DFT results

With r2SCAN meta-GGA, we obtain for ScPd6In in P4/mmm an interband ε2 at 3 eV of 14 and an interband ε2 at 5 eV of 6.4.

Calculations on monoclinic Mg2Pd3Ga9 in C2/c, monoclinic with r2SCAN meta-GGA yield a maximum ρλ over the transport axes of 23.8 ×10⁻¹⁶ Ω m².

Calculations on tetragonal Cs2RhBr2Cl4 in I4/mmm, tetragonal with r²SCAN+rVV10 yield a distance between the nearest rhodium and chlorine atoms of 2.34 Å, a distance between the nearest rhodium and bromine atoms of 2.46 Å and a distance between the nearest cesium and chlorine atoms of 3.57 Å.

With r²SCAN+rVV10, we obtain for monoclinic C15H14O6 in P21, monoclinic an energy above the ground-state hull of 313 meV/atom, a cohesive energy of the solid of 4.98 eV/atom and a volumetric mass density of 1.56 g/cm³.

Calculations on monoclinic Pd2Pt8Zn in C2/m, monoclinic with r2SCAN meta-GGA yield an elastic modulus c44 of 90.7 GPa, an elastic modulus c55 of 56.3 GPa, an elastic modulus c66 of 89.3 GPa, an elastic modulus c15 of -2.6 GPa, an elastic modulus c25 of -3.3 GPa and an elastic modulus c35 of 8.7 GPa.

With r²SCAN+rVV10, we obtain for Fr2NaYCl6 in Fm-3m a me* of 1.90 mₑ.

With r²SCAN+rVV10, we obtain for Nb2WTe4Se2 in R3m an unsigned on-site spin magnetic moment (Nb, w/ SOC) of 0.43 Bohr magnetons.

Calculations on tetragonal CaY2Mg in P4/mmm, tetragonal with r2SCAN meta-GGA yield a Mg-site Vzz of 0.67 ×10²¹ V/m², a ηQ(Mg) of 0.00, a size of the Mg NMR quadrupolar coupling CQ of 3.24 MHz and a highest zero-field quadrupole resonance frequency of the Mg nuclei of 0.971 MHz.